r2SCAN+rVV10 run on Rb2Cr2UTe6 (C2/m, #12) finished: magnitude of ms(Cr) with SOC = 3.22 Bohr magnetons, magnitude of ms(U) with SOC = 2.04 Bohr magnetons, total spin magnetic moment with spin-orbit coupling = 7.94 μB per formula unit
r2SCAN+rVV10 run on K3Tl3AgBr8 (C2/m, #12) finished: magnitude of ms(Ag) with SOC = 0.31 Bohr magnetons
r2SCAN+U run on BiFe2CmO6 (Pmc21, #26) finished: magnitude of ms(Fe) with SOC = 3.93 Bohr magnetons, Cm-site μ_spin magnitude (incl. SO coupling) = 6.20 Bohr magnetons
r2SCAN+rVV10 run on CsPuCl14 (C2, #5) finished: magnitude of ms(Pu) with SOC = 2.91 Bohr magnetons, total spin magnetic moment with spin-orbit coupling = 2.67 μB per formula unit
r2SCAN+U run on Li2AcNpF8 (I-4, #82) finished: magnitude of ms(Np) with SOC = 3.38 Bohr magnetons, total spin magnetic moment with spin-orbit coupling = 3.88 μB per formula unit
r2SCAN+rVV10 run on TcICl3 (Cc, #9) finished: magnitude of ms(Tc) with SOC = 1.80 Bohr magnetons
r2SCAN run on anti-ThCr2Si2-type Ce2BiO2 finished: magnitude of ms(Ce) with SOC = 0.76 Bohr magnetons, total spin magnetic moment with spin-orbit coupling = 1.56 μB per formula unit
r2SCAN+rVV10 run on BaMnSn2Se4 (Cmcm) finished: magnitude of ms(Mn) with SOC = 4.16 Bohr magnetons
r2SCAN run on MnPd7Au4 (P-1) finished: magnitude of ms(Mn) with SOC = 4.28 Bohr magnetons
r2SCAN+U run on BiNiF6 (P312) finished: magnitude of ms(Ni) with SOC = 1.65 Bohr magnetons, total spin magnetic moment with spin-orbit coupling = 1.08 μB per formula unit
r2SCAN run on L21 GdAu2In finished: magnitude of ms(Gd) with SOC = 7.05 Bohr magnetons
r2SCAN+U run on NiV2Te2O10 (P-1, #2) finished: magnitude of ms(Ni) with SOC = 1.69 Bohr magnetons